First-principles data

| formula | symmetry | system | method | remark | result | measured |
|---|---|---|---|---|---|---|
| LaRhPdSbAs | No. 129 | - | OFR2 | - | N(E) within ~0.2 eV of E_F 0.440 states/eV per atom | - |
| Cu2SrSnSe4 | No. 121 | - | WC | doubtful: it relaxed to a cell whose proportions differ from the given one's by over 8% | mean atomic volume 24 Å3/atom | - |
| Cr4Mg | No. 87 | - | GGA-PBEsol | - | bulk modulus K 189 GPa | - |
| VMoNi8 | P4/m | +0.8% uniaxial strain along [100] | HSE | - | calculated E_gap 0.0 eV | - |
| Cs3AuGe4 | Pmmn | - | r²SCAN | - | electron effective mass m* 0.69 m_0 | - |
| BaSrCa4P2As2 | I4mm | - | HSE | - | calculated minimum vertical band gap 2.509 eV | - |
| ordered HfS1.5Se0.5 | No. 42 | under an applied pressure of 12 GPa | optB86b-vdW | - | N(E) within ~0.2 eV of E_F 0.427 states/eV per atom | - |
| TiPt2Se3Te3 | P31m | - | HSE06+D3(BJ) | - | calculated E_gap 0.4 eV | - |
| Ca2ScTaO6 | No. 225 | - | r²SCAN | - | electron effective mass m* 0.56 m_0 | - |
| ordered Mg2Zr0.5Ti0.5O4 | No. 2 | - | GGA-PBEsol | - | mean atomic volume 12 Å3/atom | - |
| VNi2Si3 | No. 122 | - | LDA | - | N(E) within ~0.4 eV of E_F 0.709 states/eV per atom; maximum local spin moment 0.000 Bohr magnetons | - |
| Mo4CoRh | No. 216 | - | r²SCAN | - | mean atomic volume 15 Å3/atom | - |
| C2H2N2O | No. 62 | under an applied pressure of 4 GPa | r2SCAN+D3(BJ) | - | calculated minimum vertical band gap 4.098 eV | - |
| Tl2NbO3F | No. 107 | uniaxial strain ∥ [100]: -1.5%, transverse dimensions constant | r²SCAN | - | average nearest-neighbor distance ⟨d_NN⟩ 2.210 Å; largest Nb–ligand distance in the first coordination shell 2.241 Å | - |
| Ga2Al2NP3 | P3m1 | +1.5% uniaxial strain along [0001] | r²SCAN | - | mean atomic volume 18 Å3/atom | - |
| bcc Fe | - | - | r²SCAN | - | density ρ 7.916 g cm⁻³; average nearest-neighbor distance ⟨d_NN⟩ 2.478 Å; unit cell dimension a 2.861 Å; mean bond length between the Fe site and its 8 nearest neighbours 2.478 Å | density 7.87 g/cm³ (α), a = 2.86 Å (α, bcc, 293 K) |